{"formula": "Si", "sg": "No. 227", "case": "B_Si at the 90° Shockley partial, Burgers vector 1/6⟨112⟩, line along ⟨110⟩, glide plane (111), core structure: glide set, with the double-period reconstruction, one defect per 15.4 Å of line", "xc": "HSE06 on r²SCAN geometries", "remark": "the same calculation in r2SCAN missed its lab check", "defect–dislocation binding energy at E_F = E_V + 0.09 eV, positive for attraction [eV]": 0.40, "defect–dislocation binding energy at E_F = E_V + 0.97 eV, positive for attraction [eV]": 0.40}
{"formula": "Cu", "sg": "No. 225", "case": "Nb_Cu at the 1/2⟨110⟩ edge dislocation, Burgers vector b = 1/2⟨110⟩, ξ = ⟨112⟩, glide on (111), linear defect density of 1 per 8.7 Å", "xc": "r²SCAN on PBEsol geometries", "remark": "this method missed its lab check", "binding energy to the dislocation (positive = attractive) [eV]": 0.35}
{"formula": "GaN", "sg": "P63mc", "case": "Mg on Ga's site at the perfect basal screw dislocation, Burgers vector 1/3⟨11-20⟩, line along ⟨11-20⟩, core structure: shuffle set, in the middle of a six-membered ring, one defect per 12.7 Å of line", "xc": "dielectric-dependent r²SCAN hybrid on r²SCAN geometries", "remark": "the same calculation in r2SCAN missed its lab check in Si", "E_b to the dislocation (q = -1, E_b > 0 attractive) [eV]": 0.74}
{"formula": "GaAs", "sg": "No. 216", "case": "C_Ga at the Ga core of the 30° Shockley partial dislocation, Burgers vector 1/6⟨112⟩, line along ⟨110⟩, glide plane (111), core structure: glide set, with its core atoms paired along the line, one defect per 16.0 Å of line", "xc": "r2SCAN", "remark": "this method missed its lab check in Si; includes the potential of a charged line, which depends on the cell", "E_b to the dislocation (q = +1, E_b > 0 attractive) [eV]": 1.33}
{"formula": "Mo", "sg": "No. 229", "case": "Mo monovacancy at a 90° (edge) 1/2⟨111⟩ dislocation, Burgers vector b = 1/2⟨111⟩, ξ = ⟨112⟩, glide on (110), linear defect density of 1 per 7.7 Å", "xc": "RPBE on PBEsol geometries", "remark": "the same calculation in r2SCAN missed its lab check in other metals", "binding energy to the dislocation (positive = attractive) [eV]": 1.92}
{"formula": "SiC", "sg": "No. 186", "case": "boron on the silicon sublattice at the Si core of a basal 30° Shockley partial, 4H polytype, Burgers vector 1/3⟨1-100⟩, line along ⟨11-20⟩, glide plane (0001), core structure: glide set, with its core atoms paired along the line, one defect per 12.3 Å of line", "xc": "r2SCAN", "remark": "this method missed its lab check in Si", "dislocation binding energy with the Fermi level at the middle of the band gap, positive if attractive, defect charge -1 in the bulk and +1 at the dislocation core [eV]": 1.05, "E_b to the dislocation (q = 0, E_b > 0 attractive) [eV]": 2.12, "E_b to the dislocation (q = -1, E_b > 0 attractive) [eV]": 0.72}
{"formula": "Ge", "sg": "No. 227", "case": "Sb_Ge at the 90° Shockley partial, Burgers vector 1/6⟨112⟩, line along ⟨110⟩, glide plane (111), core structure: glide set, with the double-period reconstruction, one defect per 16.1 Å of line", "xc": "HSE06 on r²SCAN geometries", "remark": "the same calculation in r2SCAN missed its lab check in Si; an electronic state is unsure", "defect–dislocation binding energy at E_F = E_V + 0.04 eV, positive for attraction [eV]": 0.21, "defect–dislocation binding energy at E_F = E_V + 0.61 eV, positive for attraction [eV]": 0.21}
{"formula": "Rh", "sg": "No. 225", "case": "Ti_Rh at the 1/2⟨110⟩ edge dislocation, Burgers vector b = 1/2⟨110⟩, ξ = ⟨112⟩, glide on (111), linear defect density of 1 per 9.3 Å", "xc": "r²SCAN on PBEsol geometries", "remark": "this method missed its lab check in other metals", "binding energy to the dislocation (positive = attractive) [eV]": 0.31}
{"formula": "Ir", "sg": "No. 225", "case": "Au_Ir at the 1/2⟨110⟩ edge dislocation, Burgers vector b = 1/2⟨110⟩, ξ = ⟨112⟩, glide on (111), linear defect density of 1 per 9.4 Å", "xc": "PBEsol", "remark": "the same calculation in r2SCAN missed its lab check in other metals", "binding energy to the dislocation (positive = attractive) [eV]": 0.86}
{"formula": "W", "sg": "Im-3m", "case": "Si on W's site at the 1/2⟨111⟩ screw dislocation, Burgers vector 1/2⟨111⟩, line along ⟨111⟩, one defect per 8.2 Å of line", "xc": "PBEsol", "remark": "the same calculation in r2SCAN missed its lab check", "binding energy to the dislocation (positive = attractive) [eV]": 0.79}
{"formula": "AlN", "sg": "No. 186", "case": "Fe substituting for Al at an a-type threading edge dislocation (TED), Burgers vector 1/3⟨11-20⟩, line along [0001], glide plane (1-100), core structure: 4 ring, one defect per 10.0 Å of line", "xc": "HSE06 on r²SCAN geometries", "remark": "the same calculation in r2SCAN missed its lab check in Si; the clean core has a lower form, which was corrected for; the core shifts or is rebuilt, so it depends on the defects' spacing", "dislocation binding energy with the Fermi level at the middle of the band gap, positive if attractive, defect charge 0 in the bulk and -1 at the dislocation core [eV]": 1.09, "E_b to the dislocation (q = +1, E_b > 0 attractive) [eV]": 1.29, "E_b to the dislocation (q = 0, E_b > 0 attractive) [eV]": 0.71, "E_b to the dislocation (q = -1, E_b > 0 attractive) [eV]": 1.66}
{"formula": "Al", "sg": "No. 225", "case": "Mg_Al at the 1/2⟨110⟩ edge dislocation, Burgers vector b = 1/2⟨110⟩, ξ = ⟨112⟩, glide on (111), linear defect density of 1 per 9.8 Å", "xc": "PBEsol", "remark": "the same calculation in r2SCAN missed its lab check", "binding energy to the dislocation (positive = attractive) [eV]": 0.17}